At the optB86b-vdW level, a Hf atom occupying a Ti lattice site (Hf_Ti) (next to 4 Pt, 4 Ti and 4 Zn) in ZnPt2Ti3 [Pmma] (substitution level 1/12) (remark: doubtful) shows a total spin magnetic moment of the cell of 0.050 μB and a largest atomic spin magnetic moment of 0.006 μB. According to hybrid DFT (HSE06), Ta8Ir [I4/mmm] has a calculated energy band gap of 0.00 eV. According to DFT (LDA), AgHgSI [P212121] has a calculated direct band gap of 1.290 eV. According to OFR2, a (110)-oriented surface of Ni2Nb3 [I4/mmm] (9.0-Å-thick slab) has a work function Φ of 4.31 eV. According to rMS-RPBEl, a Pt atom occupying a Pd lattice site (Pt_Pd) (next to 10 Pd and 2 Te) in Pd7Te [Fm-3m] (14.3% Pt doping) has a N(E) within ~0.4 eV of E_F of 1.167 states/eV per atom. At the DFT-PBEsol level, GaNi2Y2 [Immm] shows a volume per atom of 17.8 A^3/atom. According to HSE12, PtMnSe4 [C2/m] (remark: not the ground state; doubtful: the moment doesn't fit the electron count, so bands are partly filled on this k-mesh) has a calculated energy gap between occupied and unoccupied states of 0.000 eV and a largest atomic spin magnetic moment of 3.964 μB. At the PET-MAD-S 1.6 (machine-learned potential) level, In2Cu2S3Te [C2] shows a bulk modulus of 63 GPa. At the hybrid DFT (HSE06) level, the (10-11) surface of CaIr2O6 [P-31m] (6.6 Å film) (remark: doubtful: it includes the strain energy of another functional's geometry) shows a surface energy per unit area of 0.82 J/m2. According to r²SCAN+D3(BJ), FeAlY2I2 [Cm] has a magnetic moment per atom of 0.21 μB per atom. According to optB88-vdW, a (100)-oriented surface of InPt2Ca2 [C2/c] (9.7-Å-thick slab) (remark: doubtful: it includes the strain energy of another functional's geometry) has a surface energy per unit area of 1.12 J/m2. At the hybrid DFT (HSE06) level, a (010)-oriented surface of Al4RhIr [C2/m] (3.6-Å-thick slab) shows a work function Φ of 3.88 eV. At the DFT-PBEsol level, beta-bismuth tetratitanate shows a calculated largest energy gap near the Fermi level of 2.108 eV and a calculated energy gap between occupied and unoccupied states of 2.108 eV. Experiment gives Bi2Ti4O11 (monoclinic, C2/c) an optical gap of 3.24 eV (powder, UV-Vis diffuse reflectance). According to hybrid DFT (HSE06), a Te atom occupying a Sb lattice site (Te_Sb) (site 3 of 3) in In8As3Sb5 [P-1] (20% Te doping) has a N(E) within ~0.4 eV of E_F of 0.402 states/eV per atom. According to DFT (r2SCAN), a (110)-oriented surface of Pt2Ta [I4/mmm] (4.8-Å-thick slab) has a work function Φ of 4.78 eV. At the r²SCAN+SOC level, a (010)-oriented surface of BiInS2 [C2/m] (9.3-Å-thick slab) shows an ionization potential of 4.94 eV. At the MACE-MPA-0 (machine-learned potential) level, SrPbCu4O6 [C2/m] shows a volume per atom of 13.9 A^3/atom. At the DFT (LDA) level, an Al atom occupying a Hg lattice site (Al_Hg) in HgMnTe2 [R-3m] (substitution level 1/7) shows a N(E) within ~0.4 eV of E_F of 0.505 states/eV per atom, a DOS spin polarization near E_F of 10.83 %, a total spin magnetic moment of the cell of 23.06 μB and a largest atomic spin magnetic moment of 3.692 μB. At the DFT (r2SCAN) level, a neutral Y-on-Ca antisite in CaYAgIn [F-43m] (32-atom cell) shows a N(E) within ~0.4 eV of E_F of 0.490 states/eV per atom. According to hybrid DFT (HSE06), CoVSi [R-3m] (remark: doubtful: it includes the strain energy of another functional's geometry) has an E_f of -0.04 eV per atom. According to DFT (r2SCAN), a (10-10)-oriented surface of RhMg2Si [P63/mmc] (3.6-Å-thick slab) has a calculated energy band gap of 0.00 eV. According to DFT (r2SCAN), MnFeCo5 [P2/m] has a N(E) within ~0.4 eV of E_F of 0.705 states/eV per atom, a DOS spin polarization near E_F of -58.82 % and a largest atomic spin magnetic moment of 3.466 μB. At the hybrid DFT (HSE06) level, an As atom occupying a Sn lattice site (As_Sn) in Sn2Al4Ca3 [P31m] (substitution level 1/6) shows a N(E) within ~0.4 eV of E_F of 0.286 states/eV per atom. According to hybrid DFT (HSE06), cubic zirconium vanadate [Pa-3] has a calculated largest energy gap near the Fermi level of 4.136 eV and a calculated energy gap between occupied and unoccupied states of 4.136 eV. As measured, ZrV2O7 (Pa-3) has an optical gap of 2.05 eV (ceramic, 298 K, UV-vis absorption). At the hybrid DFT (HSE06) level, a (10-10)-oriented surface of Al2O3 (alumina) [P63/mmc] (10.5-Å-thick slab) shows a calculated energy band gap of 4.18 eV. Experiment gives bulk Al2O3 (phase not stated) a band gap of 8.8 eV. According to DFT-PBEsol, SnGe4STe2Se2 [Pm] has a volume per atom of 24.3 A^3/atom. According to DFT-PBEsol, a neutral Ru-on-Ni antisite (Ru_Ni) in NiIr6Ru [P4/mmm] (supercell of 32 atoms) has a N(E) within ~0.4 eV of E_F of 0.981 states/eV per atom. At the hybrid DFT (HSE06) level, a Cu atom occupying a Ta lattice site (Cu_Ta) in double perovskite strontium aluminum tantalate [Fm-3m] (25% Cu doping) (remark: doubtful) shows a calculated energy gap between occupied and unoccupied states of 1.149 eV. At the HSE03 level, the (110) surface of Sc4PdAg3 [P4/mmm] (4.7 Å film) shows a calculated energy band gap of 0.00 eV. According to DFT (r2SCAN), a neutral Ag-on-Al antisite (Ag_Al) (site 1 of 2) in Al4Ag3 [R3] (supercell of 28 atoms) has a N(E) within ~0.4 eV of E_F of 0.315 states/eV per atom. At the TASK level, a neutral I vacancy in MgHgI2 [P63/mmc] (32-atom cell) (remark: doubtful: the moment doesn't fit the electron count, so bands are partly filled on this k-mesh) shows a largest atomic spin magnetic moment of 0.027 μB. According to vdW-DF3-opt2, a Pt atom occupying a Mo lattice site (Pt_Mo) in A15 Mo3Ge [Pm-3n] (substitution level 1/24) (remark: doubtful: it includes the strain energy of another functional's geometry) has a substitution energy E_sub of 1.22 eV.